Calculated properties

Task: estimate the r²SCAN result for LuAlO₃ in #167.
Answer: theoretical density 6.501 g/cm³, ⟨d_NN⟩ 1.818 Å, cell parameter a 5.363 Å, c lattice constant 15.38 Å and mean distance d_avg of the 3 nearest atoms from the Al site 1.715 Å
When LuAlO3 (perovskite, Pnma) is measured, the density is 8.34 g/cm³ (single crystal).

Q: What does LC-ωPBE give for HgPbSe₂ in #156?
A: The calculated minimum direct energy gap is 5.119 eV.

Task: estimate the HSE result for TlI-type tin(II) sulfide (+1% equibiaxial strain in (001)).
Answer: d_max from Sn to its first coordination shell 2.910 Å and relative change in the (001) interplanar spacing -0.518 %

Task: estimate the GGA-PBEsol result for NiZr₂As₂ in #194.
Answer: mean atomic volume 17.1 Å3/atom